crystal, symmetry, system, method, remark, result
CaCo₆As₄, P6̄m2, "Rh_Co (11-fold site), 1/18 substitution", PET-OMat-S (machine-learned potential), -, substitution energy E_sub -0.40 eV
Ti3Sb, Pm-3m, "(111) surface, 11.8 Å film", DFT-LDA, doubtful: it includes the strain energy of another functional's geometry, specific surface energy 1.60 J/m²
Hf₄IrAu, P4/mmm, -, r2SCAN meta-GGA, -, average volume per atom 19.5 Å^3/atom
Mg₂CdHgSe₄, Cm, -, DFT (PBEsol), -, conduction-band effective mass 0.07 m_0